When a neutral missing Ga atom in GaInSSe (Pmn2_1) (supercell size: 32 atoms, reference: pure elements) is calculated with HSE06 (remark: doubtful: it includes the strain energy of another functional's geometry), the E_f is 3.8 eV.